Calculated properties

V_O near the interface of SiO2 on Si0.75Ge0.25(110), Si0.75Ge0.25 lattice-matched in plane to Si, 3.4 Å deep in the a-SiO2 layer measured from interface 2, bonded to 2 Si | DFT-HSE06 (remark: one site in one model; the carrier is trapped on other atoms nearby; its rebonding leaves an atom further out short of a bond) | shortest Si-Si distance across the vacancy in charge state +1 5.23 angstrom | max. Hirshfeld spin per atom (Si, q = +1) 0.52 Bohr magnetons